HSE06 on r2SCAN+rVV10 geometries run on Ta-substituted 2H-WSe2 (P63/mmc, 12.5% of the W sublattice, 2.0×10²¹ dopants/cm³), layered bulk, neutral dopants in a periodic supercell, undoped r2SCAN+rVV10 lattice parameters, without SOC (remark: this method missed its lab check) finished: theoretical E_g(doped) − E_g(undoped), taken between host-like band edges = -0.170 eV
optB88-vdW//rev-vdW-DF2 run on TiNF2 adsorbed on the N/Ti-terminated TiN(100) surface (remark: the same calculation in rev-vdW-DF2 missed its lab check) finished: formation energy relative to Ti(s), HF(g), NH3(g) and H2(g) = -4.81 eV
r²SCAN run on Ti substituting for Ru at the coincidence interface of RuAl(110) with Ti-terminated TiN(111), most compressed Ru site substituted (one solute per 1.64 nm²), 13:21 commensurate cells, misorientation 11.3°, TiN strains 1.7% and -1.2% (remark: not checked against measurements; an idealized interface, with no sites tried inside the TiN) finished: solute segregation energy, referenced to a substitutional site in bulk RuAl (negative values favour segregation) = 0.29 eV
rev-vdW-DF2 run on solid Ru(C6H5O)(C5H5) (C6H5O has SMILES [O-]C=C1C=CC=C1), molecular crystal, space group P212121, 4 formula units per primitive cell, hypothetical packing copied from the Fe analogue finished: D_calc = 1.957 g/cm3, minimum cell length = 7.825 Å, median of the three unit-cell edge lengths = 10.551 Å, largest lattice constant = 10.659 Å, wavenumber of the softest optical mode at Γ = 34 cm⁻¹
rev-vdW-DF2 run on the reaction Al(CH3)3* → Al(CH3)2* + CH3* on Ru(0001) precovered with 13.8 Al per nm², 1.02 nm² cell (remark: the surface itself rearranges) finished: Al-C bond length in the transition state (breaking bond) = 3.21 Å, TS imaginary mode frequency with a frozen slab (absolute value) = 31 cm⁻¹, Bader charge on the adsorbate in the transition state (net) = -0.72 e, ZPE correction to E_a,fwd = -0.01 eV
r2SCAN+rVV10 on rev-vdW-DF2 geometries run on bare Rh(111), ordered monolayer of the thiol C18H38S (R-SH → RS* + ½ H2, R = octadecyl) (remark: this kind of calculation missed its lab check) finished: energetically most favorable coverage on a per-molecule basis (out of 4.02, 4.6 and 5.36) = 4.02 molecules/nm²
HSE06 on r2SCAN+rVV10 geometries run on antipolar orthorhombic (Pbca) Hf0.5Zr0.5O2 doped with 12.5 cat.% Ce, fully relaxed, single Hf14Zr14Ce4O64 SQS (remark: not checked against measurements) finished: theoretical band-gap energy (counting any defect levels) = 3.99 eV
HSE06 run on ZrO2 in P42/nmc, As on O's site, with the pure elements as reservoirs (remark: not checked against measurements) finished: formation energy in the +5 charge state with the Fermi level at the valence band maximum = -7.96 eV, formation energy in the +1 charge state with the Fermi level at the valence band maximum = 5.40 eV, formation energy in the -1 charge state with the Fermi level at the valence band maximum = 12.84 eV
HSE06 (partly with r2SCAN force constants) + T-matrix and Boltzmann transport run on cubic boron monophosphide, H in an interstitial position, charge state -1, free-carrier scattering neglected, defect concentration 1 × 10²⁰ cm⁻³ (remark: the same calculation in r2SCAN missed its lab check on dopants that give free carriers; from a small supercell, whose images affect the defect strongly) finished: ⟨τ_ph-def⁻¹⟩ at 1.5 THz (IFC perturbation only) = 0.0094 ns⁻¹, ⟨τ_ph-def⁻¹⟩ at 2 THz (IFC perturbation only) = 0.031 ns⁻¹, ⟨τ_ph-def⁻¹⟩ at 3 THz (IFC perturbation only) = 0.19 ns⁻¹, ⟨τ_ph-def⁻¹⟩ at 4 THz (IFC perturbation only) = 0.93 ns⁻¹, ⟨τ_ph-def⁻¹⟩ at 6 THz (IFC perturbation only) = 71 ns⁻¹, ⟨τ_ph-def⁻¹⟩ at 8 THz (IFC perturbation only) = 93 ns⁻¹
HSE06 run on wurtzite GaN co-doped with Zn (16.7% of cation sites) and Hf (16.7% of cation sites), single-domain, fully relaxed Ga32Zn8Hf8N48 supercell, one special quasi-random structure (remark: the same calculation in r2SCAN+rVV10 missed its lab check) finished: d33 = 8.4 pm/V, d31 = -3.3 pm/V, d15 = -3.1 pm/V, d33,f of a substrate-clamped film along the c axis = 5.69 pm/V
PBE0-D3(BJ)//ωB97X-D3(BJ) run on product complex for the gas-phase ligand-exchange reaction TaCl5 + Al(CH3)3 → Ta(CH3)Cl4 + Al(CH3)2Cl, singlet state (remark: not checked against measurements) finished: enthalpy relative to the separated reactants at 298 K = -119.3 kJ mol⁻¹
GGA-PBEsol run on magnesium monoxide in Fm-3m, Ga in an interstitial position, in the lowest-energy configuration along its migration path (remark: a rival form or path lies close; not checked against measurements) finished: principal value of the isotropic elastic dipole tensor, P, for q = +3 and E_F = E_VBM (positive = expansive) = 30.9 eV
PBE0-D3(BJ)//ωB97X-D3(BJ) run on gas-phase dissociation tBu-dad → (CH3)3CNCHCHN + tBu, parent molecule: 1,4-di-tert-butyl-1,4-diazabutadiene (remark: not checked against measurements) finished: bond strength (BDE, 0 K) = 2.99 eV
LDA run on polar orthorhombic (Pca21) Hf0.5Zr0.5O2 with S on 6.25% of the anion sites, mechanically free, single Hf16Zr16O60S4 SQS, monodomain, long axis as 1, polarization as 3, sign of P taken from the fluorite reference (remark: not checked against measurements) finished: elastic constant C11 = 401 GPa, elastic constant C22 = 364 GPa, elastic constant C33 = 314 GPa, elastic constant C23 = 132 GPa, elastic constant C13 = 129 GPa, elastic constant C12 = 175 GPa
ωB97M-V//ωB97X-D3(BJ) run on gas-phase dissociation ReO(OMe)⁺ → Re(OMe)⁺ + O (remark: not checked against measurements) finished: E_diss at 0 K = 6.13 eV
HSE06 on r2SCAN geometries run on interstitial In atom in amorphous hydrogenated silicon nitride, a-SiN:H, containing 20 at.% H, E_F halfway between the valence and conduction band edges (remark: not checked against measurements; the glass is a bond-switching model; the guest binds to a flaw of the glass in some cells) finished: most stable charge state = 1 e